DFT results

r²SCAN with half a core hole gives the mean spectrum of 8 random O atoms in InGaZnO4 in the amorphous phase (defect-free, quenched sample 5, 1 eV broadening, energy scale calibrated to ZnO's measured peak) (remark: such values missed their lab check; a learned potential made the glass) a photon energy at which the O K-edge absorption cross section first reaches 0.25 Mb of 532.07 eV, an intensity-weighted mean energy of the O K-edge absorption (528–548 eV) of 538.85 eV, an O K-edge XAS peak position (1st of 2 peaks) of 535.1 eV and an absorption peak position E_peak at the O K edge (peak 2 of 2) of 538.6 eV.